DFT results

Formula & Space group & Case & Method & Remark & Surface energy γ [J m-2] \\
\hline
Mg$_2$CoCr$_3$S$_8$ (11$\bar{2}$3) surface & No. 166 & - & r²SCAN & may be polar & 0.94 \\
C12N2Br2F8 & P21/c & (30-2) surface & r2SCAN+D4 & - & 0.10 \\
CaC$_2$O$_2$N$_2$ (0001) surface & No. 161 & - & r²SCAN & - & 0.32 \\
BeSiAsP (103) surface & No. 24 & - & r²SCAN & - & 1.20 \\